Simulation summary

We ran LAK ΔSCF on r2SCAN geometries on an In atom (with a share of the trapped electrons; neighbours O at 2.05, 2.18, 2.23 and 2.25 Å; nearest metal In at 2.88 Å; 5.35 Å from the defect) at interstitial H (charge -1; as a hydroxyl; nearest metals Zn at 2.3 Å, Zn at 2.5 Å, In at 2.8 Å, In at 2.8 Å and Zn at 2.9 Å) in amorphous In-Ga-Zn-O (In:Ga:Zn = 3:1:2) (remark: not checked against measurements; a learned potential made the glass; it may ionize in a larger cell; metals trap two of the electrons, and in HSE06 such forms are almost never as stable as charge +1; without the cell's charged background, about 0.2 eV higher per unit of positive charge) and found that its In 3d XPS binding energy shift vs. the mean over In atoms in the defect-free film is -0.82 eV.